Relaxed structures from a DFT study of F on O's site next to La on Zr's site in ZrSiO4 (I41/amd)

They can include metastable forms and reference structures, such as a clean host or a free molecule. Learned potentials proposed many of the starting structures, and made any amorphous part.

A periodic cell (FLaO119Si30Zr29, charge +1, net moment 1 μB), relaxed in HSEsol:
180
Lattice="-9.8606 3.2869 -8.9047 3.2869 9.8606 8.9047 9.8606 -3.2869 -8.9047" pbc="T T T"
O -0.058 1.226 -15.895
Si -0.012 0.009 -14.836
O 1.221 3.284 -14.425
O 1.205 0.019 -13.772
Si 0.014 3.307 -13.364
Zr 3.292 -0.006 -13.339
O -3.206 2.066 -12.965
O 3.296 2.077 -12.917
O 0.002 2.102 -12.289
O 0.015 4.511 -12.287
Si -3.054 3.285 -11.965
Zr -0.002 0.045 -11.892
Si 3.312 3.293 -11.864
O 2.069 0.002 -11.46
O 4.498 -0.014 -11.455
O 2.075 6.589 -11.456
F -4.335 3.261 -10.944
O -2.014 3.299 -10.773
O 2.101 3.298 -10.799
O 4.518 3.28 -10.799
Si 3.283 -0.01 -10.394
La -6.652 3.345 -10.38
Zr 0.063 3.312 -10.38
Si 3.288 6.587 -10.387
O 6.571 -1.227 -9.98
O 6.592 1.189 -9.984
O -0.003 1.252 -9.979
O 0.016 5.366 -9.97
O 3.287 1.201 -9.329
O -3.322 1.259 -9.335
O -3.336 5.313 -9.346
O 3.298 5.368 -9.331
O 3.275 7.786 -9.302
Si 6.585 -0.017 -8.918
Si -0.012 0.057 -8.901
Zr 3.318 3.29 -8.917
Si 0.007 6.575 -8.902
Zr -3.205 3.285 -8.786
O -1.171 3.295 -8.467
O 1.24 3.295 -8.486
O 5.372 3.257 -8.485
O -5.279 3.321 -8.363
O -7.85 3.317 -8.312
O 5.371 -0.015 -7.861
O 1.201 0.02 -7.849
O 7.793 -0.003 -7.844
O -5.33 6.513 -7.757
O -1.209 6.559 -7.84
O 1.212 6.572 -7.828
O 5.366 6.554 -7.824
Zr 3.283 -0.009 -7.454
Si -6.553 3.294 -7.36
Si 0.045 3.293 -7.404
Si 6.582 3.275 -7.421
Zr -3.261 6.57 -7.396
Zr 3.29 6.579 -7.423
O -3.232 2.075 -6.973
O 3.299 2.069 -7.031
O -3.204 4.494 -6.967
O 3.3 4.502 -7.049
O 3.242 8.645 -6.981
O 6.564 -2.085 -6.356
O 6.598 4.491 -6.357
O 0.005 8.639 -6.351
O 0.024 2.081 -6.344
O 6.578 2.07 -6.349
O -6.552 4.5 -6.284
O 0.011 4.5 -6.34
Zr 6.583 -0.006 -5.988
Si 3.3 3.293 -5.99
Zr -0.007 0.009 -5.941
Si -3.263 3.282 -5.896
Zr -6.558 6.559 -5.884
Zr 0.012 6.568 -5.934
Zr 6.569 6.575 -5.935
O 2.073 -0.012 -5.583
O 4.519 -0.029 -5.589
O 8.657 0.028 -5.522
O 2.077 6.538 -5.508
O -4.475 6.571 -5.499
O -2.058 6.582 -5.519
O 4.494 6.554 -5.506
O -4.484 3.292 -4.852
O 2.085 3.324 -4.923
O 4.518 3.332 -4.929
O 8.655 3.279 -4.864
O -2.072 9.828 -4.897
O -2.057 3.272 -4.831
O 2.072 9.871 -4.85
Si 3.298 -0.029 -4.536
Zr 6.597 3.309 -4.469
Zr -0.005 9.837 -4.459
Zr 0.005 3.292 -4.446
Si -3.262 6.566 -4.44
Si 3.284 6.564 -4.441
O 6.621 1.22 -4.052
O -0.029 1.212 -4.047
O -0.007 5.363 -4.036
O 6.562 5.365 -4.035
O -6.562 7.787 -4.029
O 0.015 7.781 -4.037
O 6.56 7.782 -4.027
O 3.316 1.27 -3.576
O -3.329 1.208 -3.391
O -3.259 5.348 -3.382
O 9.81 5.355 -3.391
O -3.263 7.772 -3.372
O 3.276 7.805 -3.4
O 3.281 5.373 -3.324
Zr 3.304 3.273 -3.12
Zr -3.275 3.272 -2.956
Zr 9.863 3.298 -2.965
Si -0.001 6.571 -2.97
Si 6.543 6.574 -2.964
Zr -3.288 9.841 -2.974
O 1.241 3.329 -2.58
O 5.362 3.293 -2.592
O -5.37 9.872 -2.563
O -1.198 9.869 -2.577
O -1.185 3.276 -2.539
O 7.78 3.264 -2.548
O 1.217 9.879 -2.539
O 1.007 0 -1.855
O -1.198 6.572 -1.892
O 1.214 6.582 -1.904
O 5.34 6.6 -1.887
O 7.748 6.552 -1.889
Si 0.038 3.293 -1.486
Si 6.556 3.262 -1.494
Zr -3.273 6.543 -1.486
Zr 9.815 6.565 -1.487
Zr 3.253 6.722 -1.512
Si -0.007 9.885 -1.484
O 3.275 2.449 -1.165
O 9.846 4.494 -1.067
O 3.292 8.709 -1.073
O -3.27 10.932 -1.107
O -3.286 8.557 -1.042
O 3.539 4.81 -0.709
O 0.029 2.09 -0.405
O 0.052 4.507 -0.416
O 6.554 4.462 -0.412
O 6.555 8.635 -0.421
O -0.01 8.678 -0.41
Zr -0.018 6.586 0
Zr 6.594 6.55 -0.008
Zr 13.104 6.579 0.026
Si -3.287 9.782 0.003
Si 3.34 3.401 0.103
O -2.067 6.54 0.42
O 4.451 6.513 0.421
O 8.63 6.558 0.425
O 11.047 6.57 0.412
O 2.039 6.683 0.42
O 2.099 3.314 1.106
O -2.079 9.84 1.077
O 2.062 9.893 1.066
Zr 0.013 3.291 1.485
Si 3.212 6.571 1.508
Si 9.85 6.563 1.488
Zr -0.017 9.852 1.495
O 6.567 5.347 1.881
O 0.015 5.37 1.895
O -0.021 7.789 1.902
O 6.528 7.755 1.871
O 3.309 7.79 2.546
O 3.239 5.354 2.552
O -3.261 11.93 2.596
Si 0.003 6.576 2.969
Si 6.561 6.554 2.96
O 1.197 9.847 3.386
O -1.222 9.864 3.372
O 5.349 6.523 4.024
O 1.214 6.588 4.036
Zr 3.288 6.58 4.463
Si -0.021 9.856 4.45
O 3.243 8.656 4.85
O 6.587 8.59 5.378
Si 3.161 9.861 5.924
O 1.944 9.861 6.971

A periodic cell (FLaO119Si30Zr29), relaxed in HSEsol:
180
Lattice="-9.8606 3.2869 -8.9047 3.2869 9.8606 8.9047 9.8606 -3.2869 -8.9047" pbc="T T T"
O -0.057 1.224 -15.89
Si -0.013 0.004 -14.834
O 1.223 3.285 -14.432
O 1.208 0.013 -13.776
Si 0.019 3.295 -13.364
Zr 3.29 0.005 -13.346
O -3.215 2.065 -12.958
O 3.296 2.082 -12.934
O 0.01 2.089 -12.288
O 0.017 4.5 -12.288
Si -3.052 3.285 -11.962
Zr -0.002 0.016 -11.875
Si 3.312 3.293 -11.875
O 2.073 0.01 -11.457
O 4.497 0.001 -11.456
O 2.073 6.58 -11.455
F -4.328 3.277 -10.937
O -2.01 3.291 -10.771
O 2.104 3.298 -10.803
O 4.515 3.277 -10.803
Si 3.285 0.002 -10.39
La -6.661 3.291 -10.395
Zr 0.067 3.296 -10.38
Si 3.288 6.58 -10.389
O 6.563 -1.23 -9.976
O 0.002 1.237 -9.971
O 6.589 1.183 -9.984
O 0.01 5.356 -9.97
O 3.286 1.212 -9.321
O -3.323 1.255 -9.335
O -3.32 5.32 -9.336
O 3.3 5.363 -9.327
O 3.271 7.78 -9.305
Si -0.011 0.026 -8.904
Si 6.581 -0.02 -8.915
Zr 3.32 3.291 -8.901
Si -0.003 6.567 -8.903
Zr 3.238 9.862 -8.875
Zr -3.211 3.286 -8.786
O 5.375 3.247 -8.483
O -1.172 3.288 -8.463
O 1.241 3.293 -8.484
O -5.274 3.29 -8.366
O -7.859 3.292 -8.31
O 5.369 -0.007 -7.856
O 1.201 0.009 -7.846
O 7.787 -0.007 -7.838
O 5.367 6.543 -7.831
O -1.218 6.558 -7.84
O 1.205 6.564 -7.833
Zr 3.281 0 -7.44
Si -6.553 3.293 -7.371
Si 0.045 3.289 -7.401
Si 6.588 3.272 -7.42
Zr -3.287 6.584 -7.413
Zr 3.285 6.577 -7.423
O -3.225 2.074 -6.973
O 3.295 2.082 -7.005
O -3.219 4.497 -6.971
O 3.299 4.502 -7.022
O 3.233 8.646 -6.985
O 6.558 -2.087 -6.351
O 6.592 4.491 -6.36
O -0.001 8.638 -6.351
O 0.031 2.079 -6.34
O 6.578 2.07 -6.344
O -6.541 4.511 -6.309
O 0.014 4.499 -6.34
Zr 6.58 -0.005 -5.984
Zr -0.005 0.004 -5.937
Si -3.261 3.285 -5.899
Si 3.297 3.299 -5.942
Zr -6.562 6.583 -5.933
Zr 0.004 6.566 -5.936
Zr 6.566 6.578 -5.939
O 2.073 0.001 -5.574
O 4.522 -0.001 -5.58
O 8.658 0.017 -5.518
O -4.485 6.563 -5.524
O -2.068 6.58 -5.524
O 2.073 6.569 -5.524
O 4.493 6.589 -5.526
O -4.484 3.288 -4.856
O 2.081 3.334 -4.881
O 4.518 3.338 -4.887
O 8.652 3.281 -4.868
O -2.067 9.81 -4.889
O -2.056 3.277 -4.836
O 2.072 9.864 -4.848
Si 3.299 0.002 -4.523
Zr 6.58 3.31 -4.463
Si -3.276 6.56 -4.454
Si 3.283 6.59 -4.458
Zr -0.002 9.833 -4.457
Zr 0.018 3.285 -4.438
O -0.05 1.208 -4.045
O 6.635 1.22 -4.049
O -0.002 5.361 -4.033
O 6.57 5.37 -4.045
O -6.562 7.788 -4.041
O 0.011 7.777 -4.039
O 6.56 7.788 -4.028
O 3.31 1.284 -3.554
O -3.336 1.206 -3.392
O -3.273 5.343 -3.394
O 3.286 5.388 -3.384
O 9.804 5.351 -3.392
O -3.281 7.764 -3.383
O 3.281 7.808 -3.395
Zr -3.28 3.267 -2.961
Zr 3.298 3.322 -2.984
Zr 9.862 3.29 -2.968
Si 0.003 6.571 -2.967
Si 6.548 6.576 -2.97
Zr -3.288 9.832 -2.985
O 1.215 3.286 -2.557
O 5.38 3.295 -2.575
O -5.369 9.865 -2.563
O -1.2 9.856 -2.574
O -1.204 3.275 -2.538
O 7.789 3.264 -2.547
O 1.212 9.882 -2.54
O -1.203 6.568 -1.897
O 1.208 6.594 -1.896
O 5.343 6.579 -1.899
O 7.746 6.562 -1.891
O 0.987 0.004 -1.848
Si 0.011 3.284 -1.476
Si 6.572 3.268 -1.486
Zr -3.273 6.529 -1.492
Zr 3.276 6.625 -1.488
Zr 9.798 6.56 -1.477
Si -0.008 9.88 -1.482
O 3.333 2.265 -1.112
O 9.843 4.486 -1.068
O 3.274 8.686 -1.076
O -3.26 10.89 -1.116
O 3.281 4.626 -1.036
O -3.287 8.528 -1.038
O -0.005 2.084 -0.394
O 0.02 4.502 -0.414
O 6.569 4.473 -0.413
O 6.568 8.649 -0.419
O -0.008 8.675 -0.406
Si 3.299 3.402 0.006
Zr 0.004 6.578 -0.001
Zr 6.548 6.57 0
Si -3.283 9.753 0.003
O -2.06 6.534 0.422
O 2.065 6.626 0.425
O 4.492 6.615 0.424
O 8.62 6.559 0.427
O 11.038 6.568 0.417
O 2.089 3.317 1.075
O 4.505 3.338 1.084
O -2.077 9.825 1.077
O 2.064 9.886 1.069
Zr 0.015 3.289 1.484
Si 3.279 6.596 1.488
Si 9.836 6.563 1.488
Zr -0.011 9.849 1.497
O 0.011 5.364 1.898
O 6.562 5.359 1.884
O -0.006 7.784 1.901
O 6.572 7.78 1.896
O 3.273 5.378 2.549
O 3.285 7.798 2.563
O -3.258 11.935 2.596
Si 0.003 6.572 2.969
Si 6.571 6.566 2.963
O 1.193 9.845 3.389
O -1.222 9.864 3.37
O 5.354 6.533 4.022
O 1.209 6.576 4.041
Zr 3.288 6.58 4.45
Si -0.025 9.853 4.452
O 3.239 8.653 4.861
O 6.595 8.581 5.352
Si 3.145 9.86 5.929
O 1.926 9.855 6.973
